Simulation summary

r2SCAN+rVV10 predicts that paired Y_Hf and V_O at the 180° DW on (110) in o-Hf$_{0.5}$Zr$_{0.5}$O$_2$ (Pca2_1) (with the tetragonal pattern reversed and the polar layers in register, cations ordered in planes that alternate along c, charge +1, defect at (0, 0, 0) and (0.25, -0.25, 0.25) of the non-polar parent's cell, 3-fold O site, one defect per 74 Å² of wall) has a shortest Y bond length at the most stable site at the domain wall of 2.14 Å, a Bader atomic charge of Y in the minimum-energy configuration at the domain wall of 2.24 e, a min. Y bond length (preferred domain) of 2.13 Å and a Bader atomic charge of Y in the domain where it is most stable of 2.22 e.